Within r2SCAN+rVV10, one He atom in a-LaAlO3 (at one cell's bottleneck, in a ring of 1 Al, 3 La and 4 O atoms, centred 1.21 Å from the nearest atom of the undisturbed glass, closest contact He to O 2.15 Å, at the transition state) (remark: a learned potential made the glass; bonds of the glass change; the top is approximate, as no saddle converged) is found to have an atoms-in-molecules (AIM) charge on helium of -0.04 e, a maximum displacement d_max of any glass atom of 1.24 Å, a deformation energy of the glass of 0.44 eV and a residual E_strain (gas removed) of 0.04 eV.

One He atom in a-Y2Si2O7 (static, min.-energy site, 1 cell, d(center–nearest atom) = 2.57 Å in pristine glass, min. contact d(He···O) = 2.59 Å) was studied in r2SCAN+rVV10 (remark: a learned potential made the glass), where its atoms-in-molecules (AIM) charge on helium equals -0.02 e, its maximum displacement d_max of any glass atom equals 0.06 Å and its deformation energy of the glass equals 0.00 eV.

Within DFT (r2SCAN), a He_i center in AlNi [Pm-3m] (energetically preferred site, He with 1 Ni and 1 Al neighbors) is found to have a partial charge on helium from Bader analysis of -0.18 e and a He Bader volume of 4.0 Å^3.

He diffusing interstitially in Ni3Si [Pm-3m] (highest-energy TS for 3D migration, He coordination: 1 Ni + 1 Si) was studied in DFT (r2SCAN), where its partial charge on helium from Bader analysis equals -0.15 e and its He Bader volume equals 3.6 Å^3.

He interstitial at the (111) intrinsic stacking fault in ZnS [F-43m] (q = 0) was studied in DFT (r2SCAN), where its Bader charge of He at the lowest-energy site in the fault equals -0.06 e, its nearest-neighbor distance of He at the most stable fault site equals 2.475 Å, its Bader charge of He far from the fault equals -0.06 e, its distance between He and its closest neighboring atom, far from the fault equals 2.395 Å and its defect relaxation volume away from the fault, in the bulk-like region equals 4.5 Å^3.

One He atom in a-TiSi2O6 (static, min.-energy site, 1 cell, d(center–nearest atom) = 3.04 Å in pristine glass, min. contact d(He···O) = 3.03 Å) was studied in r2SCAN+rVV10 (remark: a learned potential made the glass), where its atoms-in-molecules (AIM) charge on helium equals -0.01 e, its maximum displacement d_max of any glass atom equals 0.08 Å and its deformation energy of the glass equals 0.00 eV.

One He atom in amorphous SiO_x (x = 1.5) in a supercell of composition Si44O66 (at one cell's bottleneck, in a ring of 7 Si and 6 O atoms, centred 2.16 Å from the nearest atom of the undisturbed glass, closest contact He to O 2.34 Å, at the transition state) was studied in r2SCAN+rVV10 (remark: the glass is a bond-switching model), where its atoms-in-molecules (AIM) charge on helium equals -0.02 e, its maximum displacement d_max of any glass atom equals 0.18 Å and its deformation energy of the glass equals 0.05 eV.

Within r2SCAN+rVV10, one He atom in amorphous SnO2 (at one cell's bottleneck, in a ring of 4 Sn and 4 O atoms, centred 1.56 Å from the nearest atom of the undisturbed glass, closest contacts He to O 1.96 Å and He to O 2.04 Å, at the transition state) (remark: a learned potential made the glass) is found to have an atoms-in-molecules (AIM) charge on helium of -0.05 e, a maximum displacement d_max of any glass atom of 0.41 Å and a deformation energy of the glass of 0.56 eV.

Within DFT (r2SCAN), He migration by the interstitial mechanism in Ta [P42/mnm] (at the highest saddle for diffusion in three dimensions, He next to 3 Ta) is found to have a partial charge on helium from Bader analysis of -0.21 e and a He Bader volume of 4.0 Å^3.

Within r2SCAN+rVV10, one He atom in a-Y2O3 (at one cell's bottleneck, in a ring of 4 Y and 4 O atoms, centred 2.01 Å from the nearest atom of the undisturbed glass, closest contact He to O 2.20 Å, at the transition state) (remark: a learned potential made the glass) is found to have an atoms-in-molecules (AIM) charge on helium of -0.04 e, a maximum displacement d_max of any glass atom of 0.23 Å and a deformation energy of the glass of 0.13 eV.